Simulation summary

crystal & symmetry & functional & result \\
\hline
Cl1 F6 K2 Pb1 & Fm-3m, no. 225 & r2SCAN meta-GGA & unit-cell parameter a 9.483 angstrom; calculated density 3.386 g/cc; mean nearest-neighbour distance 2.394 angstrom; minimum first-shell coordination distance d_min of K 3.366 angstrom; longest K–X distance (X = first-shell neighbor) 3.366 angstrom \\
CoIrNi2Si8 & R-3m & DFT (PBEsol) & unit-cell parameter a 3.839 angstrom; unit cell dimension c 37.82 angstrom; calculated density 6.121 g/cc; mean nearest-neighbour distance 2.319 angstrom; minimum first-shell coordination distance d_min of Ni 2.317 angstrom; longest Ni–X distance (X = first-shell neighbor) 2.351 angstrom \\